Calculations on Ti2MnCo [P4/mmm] with GGA-PBE (remark: doubtful) yield a density of states within about 0.2 eV of the Fermi level of 0.469 states/eV per atom and a spin polarisation near the Fermi level of 12.36 %. With vdW-DF, we obtain for a neutral Se-on-W antisite in MoWSe4 [P-3m1] (36-atom cell) a calculated gap between filled and empty levels of 0.000 eV.